Computed values

* Pt3Pd2 (R-3m, No. 166): MACE-MPA-0 (machine-learned potential) formation energy from the elements -0.03 eV atom⁻¹
* HfW5N6 (P-31m): SevenNet-l3i5 (machine-learned potential) volume 10.5 Å³ per atom
* MoTaS2Se2 (P3m1), neutral S-on-Ta antisite, 24-atom cell: WC average DOS within approximately ±0.4 eV of the Fermi level 0.156 states/eV per atom
* CSi3 (Fmm2): Tersoff (force field) volume 15.6 Å³ per atom